Simulation summary

* InTaCl8 [P2]: PBE+D3(BJ) average distance from the In site to its 6 nearest neighbors 2.768 Å
* CuInW2O8 [P2]: PBEsol average distance from the In site to its 6 nearest neighbors 2.153 Å
* In2Sb2S3Te3 [Cm]: PBE+D3(BJ) average distance from the In site to its 6 nearest neighbors 2.828 Å
* Sc2InN3 [C2/m]: PBE average distance from the In site to its 6 nearest neighbors 2.340 Å
* In5Al3N8 [C2/m]: r²SCAN average distance from the In site to its 6 nearest neighbors 2.295 Å